Simulation summary

When 1T-HfS$_2$ monolayer, free-standing, with one top-side S point vacancy and one Cr atom is calculated with rev-vdW-DF2 on r²SCAN+rVV10 geometries (remark: the same calculation in r2SCAN+rVV10 missed its lab check), the binding energy (at its deepest site, against the free atom, positive if bound) is 2.45 eV, the energy relative to the free atom (at the transition state for passing through) is -0.59 eV, the energy relative to an adatom on the pristine sheet (at its deepest site) is 0.20 eV and the energy relative to an adatom on the pristine sheet (at the transition state for passing through) is 2.07 eV.

We ran RPBE on r²SCAN+rVV10 geometries on single Cu atom on free-standing monolayer 1H-WSe$_2$ with a V_WSe6 vacancy complex (one W and its six Se neighbours missing) (remark: the same calculation in r2SCAN+rVV10 missed its lab check; the empty opening is metastable) and found that its binding energy (at its deepest site, against the free atom, positive if bound) is 3.73 eV and its energy relative to an adatom on the pristine sheet (at its deepest site) is -3.28 eV.

When one Ni atom on free-standing single-layer trigonal-prismatic (1H) MoS$_2$ with one top-face S vacancy, at 6% biaxial tensile strain is calculated with rev-vdW-DF2 on r²SCAN+rVV10 geometries (remark: the same calculation in r2SCAN+rVV10 missed its lab check), the binding energy (at its deepest site, against the free atom, positive if bound) is 4.94 eV, the energy relative to the free atom (at the transition state for passing through) is -3.70 eV, the energy relative to an adatom on the pristine sheet (at its deepest site) is -1.25 eV and the energy relative to an adatom on the pristine sheet (at the transition state for passing through) is -0.02 eV.

When the Zr-H pair (Zr on Cu's site and interstitial H) in Cu [Fm-3m] (108-site supercell, 4.07 Å apart, sharing 1 host neighbour, H beside 6 Cu) is calculated with RPBE on rescaled r²SCAN geometries (remark: not checked against measurements), the binding energy (positive if they attract) is 0.032 eV.

We ran HSE06+rVV10 on r²SCAN+rVV10 geometries on one Cr atom on free-standing pristine monolayer InSe (remark: the same calculation in r2SCAN+rVV10 missed its lab check) and found that its binding energy (at its deepest site, against the free atom, positive if bound) is 1.42 eV.

When one Ru adatom on freestanding perfect 1H-MoS$_2$ monolayer with the in-plane lattice expanded by 6% biaxially is calculated with rev-vdW-DF2 on r²SCAN+rVV10 geometries (remark: the same calculation in r2SCAN+rVV10 missed its lab check), the binding energy (at its deepest site, against the free atom, positive if bound) is 4.65 eV.

We ran r²SCAN+rVV10 on single Pd atom on freestanding h-BN monolayer with a 21.8° tilt grain boundary of pentagon-heptagon (5-7) pairs containing B-B bonds (remark: this method missed its lab check) and found that its binding energy (at its deepest site, against the free atom, positive if bound) is 1.98 eV, its energy relative to the free atom (at the transition state for passing through) is 1.78 eV, its energy relative to bulk Pd (at its deepest site) is 2.46 eV, its energy relative to bulk Pd (at the transition state for passing through) is 6.22 eV, its energy relative to an adatom on the pristine sheet (at its deepest site) is -0.68 eV and its energy relative to an adatom on the pristine sheet (at the transition state for passing through) is 3.07 eV.

When one chromium atom on an unsupported 1H-phase MoSe$_2$ monolayer with one selenium vacancy on the upper side is calculated with HSE06+rVV10 on r²SCAN+rVV10 geometries (remark: the same calculation in r2SCAN+rVV10 missed its lab check), the binding energy (at its deepest site, against the free atom, positive if bound) is 3.02 eV, the energy relative to the free atom (at the transition state for passing through) is 0.52 eV, the energy relative to an adatom on the pristine sheet (at its deepest site) is -1.99 eV and the energy relative to an adatom on the pristine sheet (at the transition state for passing through) is 1.55 eV.

We ran RPBE on r²SCAN+rVV10 geometries on one W atom on free-standing monolayer 1H-MoS2 with Re in place of one Mo (remark: the same calculation in r2SCAN+rVV10 missed its lab check; a lower state that displaces an atom of the sheet isn't counted) and found that its binding energy (at its deepest site, against the free atom, positive if bound) is 3.96 eV and its energy relative to an adatom on the pristine sheet (at its deepest site) is -2.66 eV.

We ran r²SCAN+rVV10 on one Rh atom on suspended single-layer 1H-WS$_2$ with two vertically aligned S vacancies, one per face (remark: this method missed its lab check) and found that its binding energy (at its deepest site, against the free atom, positive if bound) is 4.58 eV, its energy relative to the free atom (at the transition state for passing through) is -1.34 eV, its energy relative to bulk Rh (at its deepest site) is 1.20 eV, its energy relative to bulk Rh (at the transition state for passing through) is 4.45 eV, its energy relative to an adatom on the pristine sheet (at its deepest site) is -1.91 eV and its energy relative to an adatom on the pristine sheet (at the transition state for passing through) is 1.33 eV.

We ran RPBE on r²SCAN+rVV10 geometries on one Co atom on suspended single-layer h-BN with a double vacancy (remark: the same calculation in r2SCAN+rVV10 missed its lab check) and found that its binding energy (at its deepest site, against the free atom, positive if bound) is 6.53 eV, its energy relative to the free atom (at the transition state for passing through) is -6.28 eV, its energy relative to an adatom on the pristine sheet (at its deepest site) is -6.53 eV and its energy relative to an adatom on the pristine sheet (at the transition state for passing through) is -6.27 eV.

When Zr adatom on freestanding h-BN monolayer with one B vacancy and 3 O substituents on its rim is calculated with r²SCAN+rVV10 (remark: this method missed its lab check), the binding energy (at its deepest site, against the free atom, positive if bound) is 1.73 eV, the energy relative to bulk Zr (at its deepest site) is 4.23 eV and the energy relative to an adatom on the pristine sheet (at its deepest site) is -0.71 eV.

We ran HSE06+rVV10 on r²SCAN+rVV10 geometries on one Ru atom on free-standing monolayer 1T-HfSe2 with two Se vacancies, one in each face and as close as they can be (remark: the same calculation in r2SCAN+rVV10 missed its lab check; the empty opening is metastable) and found that its binding energy (at its deepest site, against the free atom, positive if bound) is 6.38 eV, its energy relative to the free atom (at the transition state for passing through) is -4.86 eV, its energy relative to an adatom on the pristine sheet (at its deepest site) is -2.28 eV and its energy relative to an adatom on the pristine sheet (at the transition state for passing through) is -0.77 eV.

When Ca adatom on free-standing 1L 1H-MoS$_2$ with a V_Mo + 3V_S defect complex of adjacent sites, cut from the upper face is calculated with HSE06+rVV10 on r²SCAN+rVV10 geometries (remark: the same calculation in r2SCAN+rVV10 missed its lab check), the binding energy (at its deepest site, against the free atom, positive if bound) is 4.22 eV, the energy relative to the free atom (at the transition state for passing through) is -3.11 eV, the energy relative to an adatom on the pristine sheet (at its deepest site) is -2.67 eV and the energy relative to an adatom on the pristine sheet (at the transition state for passing through) is -1.56 eV.

When one Cr atom on free-standing monolayer 1T-TiS2 with one S vacancy in the upper face is calculated with RPBE on r²SCAN+rVV10 geometries (remark: the same calculation in r2SCAN+rVV10 missed its lab check; a site away from the opening is lower), the binding energy (at its deepest site, against the free atom, positive if bound) is 2.56 eV and the energy relative to an adatom on the pristine sheet (at its deepest site) is 0.33 eV.

We ran HSE06+rVV10 on r²SCAN+rVV10 geometries on one Cs atom on free-standing pristine graphene (remark: the same calculation in r2SCAN+rVV10 missed its lab check) and found that its binding energy (at its deepest site, against the free atom, positive if bound) is 1.65 eV and its energy relative to the free atom (at the transition state for passing through) is 18.27 eV.

When one Cl atom on unsupported defective graphene (single C vacancy) is calculated with r²SCAN+rVV10 (remark: barely checked against measurements), the binding energy (at its deepest site, against the free atom, positive if bound) is 2.92 eV and the energy relative to ½ Cl2 (at its deepest site) is -1.63 eV.

When one Pd atom on suspended single-layer 1H-MoTe$_2$ with two vertically aligned Te vacancies, one per face is calculated with r²SCAN+rVV10 (remark: this method missed its lab check), the binding energy (at its deepest site, against the free atom, positive if bound) is 4.27 eV, the energy relative to the free atom (at the transition state for passing through) is -3.16 eV, the energy relative to bulk Pd (at its deepest site) is 0.17 eV, the energy relative to bulk Pd (at the transition state for passing through) is 1.28 eV, the energy relative to an adatom on the pristine sheet (at its deepest site) is -1.39 eV and the energy relative to an adatom on the pristine sheet (at the transition state for passing through) is -0.28 eV.

We ran rev-vdW-DF2 on r²SCAN+rVV10 geometries on single Ir adatom on freestanding single-layer h-BN with an B-centred tetravacancy (central B and its three neighbours removed) (remark: the same calculation in r2SCAN+rVV10 missed its lab check) and found that its binding energy (at its deepest site, against the free atom, positive if bound) is 5.72 eV, its energy relative to the free atom (at the transition state for passing through) is -5.70 eV, its energy relative to an adatom on the pristine sheet (at its deepest site) is -4.73 eV and its energy relative to an adatom on the pristine sheet (at the transition state for passing through) is -4.71 eV.

When a single Cr adatom on suspended graphene containing a triple vacancy is calculated with rev-vdW-DF2 on r²SCAN+rVV10 geometries (remark: the same calculation in r2SCAN+rVV10 missed its lab check), the binding energy (at its deepest site, against the free atom, positive if bound) is 6.01 eV and the energy relative to an adatom on the pristine sheet (at its deepest site) is -5.60 eV.

We ran DFT (r2SCAN) on the Ti-H pair (Ti on Al's site and interstitial H) in Al [Fm-3m] (108-site supercell, 1.79 Å apart, sharing 4 host neighbours, H beside 5 Al) (remark: not checked against measurements) and found that its binding energy (positive if they attract) is 0.328 eV.

When single Ru atom on freestanding pristine monolayer 1H-TaS$_2$ is calculated with r²SCAN+rVV10 on rev-vdW-DF2 geometries (remark: this method missed its lab check; noisy, as this method makes the sheet falsely magnetic), the binding energy (at its deepest site, against the free atom, positive if bound) is 5.17 eV and the energy relative to the free atom (at the transition state for passing through) is -2.02 eV.

We ran RPBE on r²SCAN+rVV10 geometries on individual Mn atom on a free-standing 1H-WS$_2$ monolayer in which O occupies one S site of the upper S plane (remark: the same calculation in r2SCAN+rVV10 missed its lab check) and found that its binding energy (at its deepest site, against the free atom, positive if bound) is 0.32 eV, its energy relative to the free atom (at the transition state for passing through) is 3.17 eV, its energy relative to an adatom on the pristine sheet (at its deepest site) is -0.37 eV and its energy relative to an adatom on the pristine sheet (at the transition state for passing through) is 3.12 eV.

When one W atom on free-standing monolayer h-BN with a six-atom hole (one ring) whose 6 rim atoms each carry one H is calculated with RPBE on r²SCAN+rVV10 geometries (remark: the same calculation in r2SCAN+rVV10 missed its lab check; a lower state that displaces an atom of the sheet isn't counted), the binding energy (at its deepest site, against the free atom, positive if bound) is 0.01 eV and the energy relative to an adatom on the pristine sheet (at its deepest site) is -0.13 eV.